First-principles data

Ca2Al7Ga [C222] was studied in PET-MAD-S 1.6 (machine-learned potential) (remark: doubtful: the cell and its end members may not have kept one structure), where its mixing energy relative to CaAl4 and CaGa4 in the I4/mmm structure equals 9.585 meV atom⁻¹.